NiHf4S8 (C2/m); DFT (r2SCAN); N_3d(E_F) of Ni in states/(eV·Ni atom) 0.99; N_5d(E_F) of Hf in states/(eV·Hf atom) 0.39; N_3p(E_F) of S in states/(eV·S atom) 0.066